Calculated properties

| formula | system | method | remark | result |
|---|---|---|---|---|
| a-InGaO (In:Ga = 3:1) | In atom (bonded to 6 O at 2.11 to 2.32 Å), quenched structure 3, no defects | DFT (r2SCAN) | such values missed their lab check, which had only other elements; a learned potential made the glass | QCC C_Q for In-115 182 MHz; asymmetry parameter η of the electric field gradient tensor 0.34 |
| bare TiN(100) | reaction hexyne → C6H10* (in which its C bonds to the surface's N; hexyne = 3-hexyne), 1.16 nm² cell | optB88-vdW//r2SCAN+rVV10 | not checked against measurements | reaction energy to the adsorbed products, relative to the separated reactants -0.73 eV |
| *BH3 → *BH2 + *H on Rh(111) predosed with chlorine to 7.0 atoms nm⁻² | periodic surface cell of 1.01 square nanometres | r2SCAN+rVV10//rev-vdW-DF2 | not checked against measurements; the slab's lower magnetic state isn't used | reaction energy relative to isolated adsorbed species, without coadsorbate interactions -0.39 eV |
| fluorinated monoclinic ZrO2(-111) surface at a F coverage of 18.0 nm⁻² | reaction Zr* + F* + Zn(C2H5)2(g) → Zr(C2H5)* + ZnF(C2H5)(g) at a top Zr atom (originally bonded to already come out onto the surface, 6.4 Å from its site, and has 6 F), reconstructed surface, 1.33 nm² cell | RPBE//r2SCAN+rVV10 | not checked against measurements; includes a rearrangement of the surface; the surface has many rebuilt forms, and lower ones may exist; the surface is metastable, as it has a lower form | reaction energy of the ligand's uptake 3.19 eV |
| non-crystalline Al2O3 layer over a non-crystalline InGaZnO4 underlayer | O atom (bonded to 1 H at 0.97 Å, 1 Al at 1.94 Å, 1 Cu at 2.09 Å and 1 Ga at 2.10 Å; bonded to the added H and Cu; 0.7 Å into the amorphous InGaZnO4 from the interface) at Cu on Ga's site with added H (charge 0; spin moment 1 μB; 1.6 Å into the amorphous InGaZnO4 from the interface) in a stack | PBEsol ΔSCF on HSE06 geometries | atoms' shifts narrowly missed their lab check; one small model of the interface; the mean of any spin-split line | O 1s binding energy shift with respect to the same atom without the defect 1.50 eV |
| SiMe3(NHSiMe3) adsorbed on bare monoclinic WO3(001) | intact molecule, surface coverage 0.92 nm^-2 | r2SCAN+rVV10 | the gap nearly closes, so it's sensitive to the cell and method; at best metastable, as a reacted form is lower in r2SCAN+rVV10 | E_def(surface) 0.10 eV; distortion energy of the adsorbate, E_dist,ads 0.15 eV; interaction energy of the deformed adsorbate and surface -1.27 eV; nonlocal vdW term of the adsorption energy -0.58 eV |
| a-InGaZnO4 | Zn atom (bonded to 4 O; 3.58 Å from the defect) at interstitial H (charge +1; as a hydroxyl; nearest metals Zn at 2.3 Å, Ga at 2.4 Å, Zn at 2.8 Å, In at 3.0 Å and Ga at 3.1 Å) | HSE06 on r2SCAN geometries | such values missed their lab check; a learned potential made the glass; the structure isn't a minimum in HSE06; includes a lasting rearrangement of the glass | ⁶⁷Zn NQCC (C_Q) 24.6 MHz |
| surface-fluorinated α-Al2O3(0001), 15.3 F nm⁻² | reaction Al* + F* + Ga(NMe2)3(g) → Al(NMe2)* + GaF(NMe2)2(g) at a top Al atom (originally bonded to 3 O and 3 F), in-plane supercell area: 1.37 nm2 | RPBE//r2SCAN+rVV10 | not checked against measurements | reaction energy of the ligand's uptake 1.87 eV |
| one Mo atom on free-standing monolayer 1H-MoS2 with one S vacancy in the top face, under 6% biaxial tensile strain | at the transition state for crossing the sheet | r2SCAN+rVV10 | - | deformation energy, E_def, of the 2D sheet 1.87 eV |
| rearranged, initially bare m-HfO2(001) slab with O replaced at an areal density of 11.4 nm⁻² by 2 F per O | reaction O(surface) + 2 HF(g) → 2 F(surface) + H2O(g), in-plane supercell area: 1.05 nm2 | HSE06//r2SCAN+rVV10 | not checked against measurements; a rebuilt layer, which a real surface needn't reach | integral reaction energy at this coverage, averaged from zero coverage -1.69 eV; coverage-averaged reaction energy, 8.5 nm⁻² → this coverage -1.20 eV |
| isolated neutral Zr–Cs diatomic system | lowest-energy state found, zero impact parameter, as a function of c.m. collision energy | scalar-relativistic ωB97M-V | not checked against measurements | r_min(E = 1000 eV) 0.709 Å; r_min(E = 3000 eV) 0.506 Å |
| wz-AlN with a cation-site La concentration of 16.7% | (0001) film with εxx = εyy = -1% in the film plane, one Al40La8N48 SQS supercell, all dipoles reversed together via the layered hexagonal structure | DFT-PBEsol | not checked against measurements | ferroelectric switching energy barrier 444.1 meV per formula unit; ΔE between final and initial polarization states, E_final − E_initial, with dopants kept on their original sites 10.6 meV per formula unit; half of the polarisation reversal 2P_s along the c-axis 125.8 μC cm⁻² |
| gas-phase reaction Mo(OiPr)6 → Mo(OiPr)5 + OiPr | - | a collision-limit estimate on ωB97M(2)//PBE0-D3(BJ) | not checked against measurements | upper limit of log10 k∞ (k∞ in s⁻¹) at 200 °C -4.8; upper limit of log10 k∞ (k∞ in s⁻¹) at 300 °C -0.3; upper limit of log10 k∞ (k∞ in s⁻¹) at 400 °C 2.9 |
| Ti_4 cluster on the clean TaC(100) surface | lowest-energy structure found, unreacted with the surface | r2SCAN+rVV10 | this method missed its lab check; its magnetic state differs between methods | energy gain per atom on clustering of isolated adatoms (positive if clustering is favorable) 0.90 eV; binding energy of one atom to the rest of the adsorbed cluster, relative to an isolated adatom (positive if bound) 1.82 eV; per-atom energy with the bulk metal as zero 0.41 eV; Eb/n relative to isolated gas-phase atoms (positive = bound) 4.47 eV; energy cost of dividing into two surface-bound clusters with 2 and 2 atoms 1.86 eV |
| a-AlF3 | ligand transfer F* + Si(CH3)4 → CH3* + SiF(CH3)3, which hands CH3 to a top Al atom (originally bonded to 5 F), in-plane supercell area: 1.39 nm2 | r2SCAN+rVV10 | one site of one small amorphous model | carbon-aluminum distance in the transition-state geometry, for the bond that forms 2.08 Å; silicon-fluorine distance in the transition-state geometry, for the bond that forms 1.95 Å; Si-C separation at the saddle point (bond broken in the reaction) 2.32 Å; F-Al separation at the saddle point (bond broken in the reaction) 1.78 Å; lower-bound estimate of the imaginary harmonic frequency at the transition state 206 cm-1 |
| ZrO2:Sr (Pca2₁, 3.12% cation-site substitution, 1.56% of O sites vacant for charge balance) | (001) layer strained biaxially by -2%, random alloy modelled by a single Zr31SrO63 SQS, no domain walls, long axis as 1 and polarization direction as 3, fluorite taken as the nonpolar reference | DFT-PBEsol | not checked against measurements | elastic tensor component C11 406 GPa; elastic tensor component C22 352 GPa; elastic tensor component C33 375 GPa; elastic tensor component C23 135 GPa; elastic tensor component C13 133 GPa; elastic tensor component C12 183 GPa |
| N_O defect in a-In-Ga-Zn-O with a cation ratio of In:Ga:Zn = 3:1:1 | first shell of the O site before the defect is introduced: Zn at 1.91 Å, In at 2.02 and 2.03 Å | HSE06 (relaxed in HSE06) | a learned potential made the glass; not checked against measurements, and a related check on crystals missed; one site in one model | V_O filling energy per ½N2 (charge 0 vacant, -1 occupied, εF at the CBM, negative if energy is released) 1.44 eV |
| Mo(CO)5* → Mo(CO)4* + CO* on the Si-terminated (10-11) surface of hexagonal MoSi2 | - | harmonic transition-state theory on rev-vdW-DF2 | this method missed its lab check on barriers | lg(k_rev/s⁻¹) at 300 °C, site-normalised, unit coverages 3.0 |
| a 5-layer stack of WS2 in AbA BaB AcA CaC AcA stacking | sites lettered from the bottom, anions in capitals | DFT (LDA) | not checked against measurements | average electrostatic potential at the atoms of layer 2 relative to those of layer 1 (layers numbered from the bottom) 12.2 mV; average electrostatic potential at the atoms of layer 3 relative to those of layer 2 (layers numbered from the bottom) -78.2 mV; average electrostatic potential at the atoms of layer 4 relative to those of layer 3 (layers numbered from the bottom) -1.2 mV; average electrostatic potential at the atoms of layer 5 relative to those of layer 4 (layers numbered from the bottom) -11.9 mV |
| outward diffusion of O at the ferromagnetic Co(0001) surface | 2.1 O atoms/nm², from the most stable subsurface site within 2.15 Å of the surface to the most stable surface site | r2SCAN+rVV10 + harmonic transition-state theory on rescaled rev-vdW-DF2 geometries and vibrations | - | decadic logarithm of the 200 °C rate coefficient in s⁻¹ 10.8; decadic logarithm of the 300 °C rate coefficient in s⁻¹ 11.2; decadic logarithm of the 400 °C rate coefficient in s⁻¹ 11.4 |
| gaseous SiHFCl | name: chlorofluorosilyl radical | PBE0-D3(BJ)//ωB97X-D3(BJ) | not checked against measurements | IP_vert 9.33 eV; vertical electron affinity (VEA) 1.17 eV; first VDE of the corresponding monoanion 2.62 eV |
| coherent epitaxial V film on Ni(100) | - | r2SCAN+rVV10 | this method missed its lab check on wetting; the program warned about an electronic state | energy per atom to add ML 3, referenced to strain-free bulk metal 0.15 eV; subsurface burial energy of the first monolayer, per atom (negative if burial is favored) -0.52 eV |
| wurtzite Zn0.67Mg0.33O with Zr on 4.17% of the cation sites and compensating vacancies on 4.17% of the cation sites | stress-free, one quasi-random Zn28Mg16Zr2O48 cell, single domain | hybrid DFT (HSE06) | not checked against measurements | piezoelectric stress coefficient e33 1.43 C/m²; piezoelectric stress coefficient e31 -0.44 C/m²; piezoelectric stress coefficient e15 -0.34 C/m²; effective piezoelectric stress coefficient e31,f of a clamped film -1.38 C/m² |
| dangling bond on an As atom bonded to one Al, one Ga and one In, near the interface of Al2O3 with As-terminated In0.5Ga0.5As(001) | 1.1 Å into the In0.5Ga0.5As from interface 1, the upper As-terminated (001) face of In0.5Ga0.5As against Al2O3, total charge 0, reaction: As• + H2 → As-H + H | r2SCAN+rVV10 + transition-state theory with a kT/h prefactor | one path at one site in one model; the released atom ends up bonded, not free; not checked against measurements | log10 of the ZPE-corrected forward rate constant in s⁻¹ at 125 °C 6.1; log10 of the ZPE-corrected forward rate constant in s⁻¹ at 400 °C 9.1; log10 kr (s⁻¹, ZPE-corrected, T = 125 °C) 2.1; log10 kr (s⁻¹, ZPE-corrected, T = 400 °C) 6.7 |